r2SCAN run on film of niobium on boron phosphide (001) finished: interface energy = 0.339 J m-2